Calculated properties

ωB97M-V//r²SCAN+rVV10 with a CCSD(T) cluster correction gives the reaction O-H* + SiCl4 → O-SiCl3* + HCl (first ligand exchange) on non-crystalline SiO2 with 4.1 surface OH per nm² (surface supercell of 1.45 nm²) (remark: r2SCAN+rVV10 missed its lab check on barriers; one patch of a glass that a learned potential made) an activation barrier relative to the adsorbed state of 1.27 eV, a saddle-point energy relative to the separated reactants of 0.64 eV, a ΔE‡_rev (adsorbed products) of 1.36 eV and an overall energy barrier including desorption (largest rise from any state to a later one) of 1.27 eV.

HSE06-D3(BJ)//r²SCAN+rVV10 with a ωB97M-V cluster correction gives the reaction CH3* + H* → CH4(g) (recombinative desorption) at facing atoms of two dimer rows (Ge-CH3 and Ge-H) on otherwise H-terminated Si(001)-(2×1) (surface supercell of 2.36 nm²) (remark: r2SCAN+rVV10 missed its lab check on barriers; a state with two lone dangling bonds may have a lower, spin-polarized form) a barrier height with respect to the start of the path of 2.97 eV.

RPBE//r²SCAN+rVV10 gives the reaction MeSH → CH3S* + H* (by C-H scission; MeSH = methanethiol) on bare Cu(111) (0.88 nm² cell) (remark: r2SCAN+rVV10 missed its lab check on barriers) an activation energy from the adsorbed state of 1.73 eV and an E_TS − E(separated reactants) of 1.72 eV.

HSE06-D3(BJ)//r²SCAN+rVV10 gives the etch step (*N)2SiF2 + HF(g) + NH3(g) → (*N)SiF3 + *NH + NH3(g) (HF breaking the Si-N back bond, with NH3 as the proton's relay; once the site has reacted with 1 HF; the site also has a dative bond to *NH2) on OH/NH-terminated β-Si3N4(0001) (6.0 OH/nm², 6.0 NH/nm²) (in-plane cell area of 1.50 nm²) (remark: r2SCAN+rVV10 missed its lab check on barriers; a higher saddle may lie on the way; a lower adsorbed state, with the proton already passed, may exist; a lower path may exist; a proton is already shared or passed in the adsorbed state; the saddle covers only a later part of the step; the surface is metastable, as it has a lower form) an activation barrier relative to the adsorbed reactants of 1.72 eV.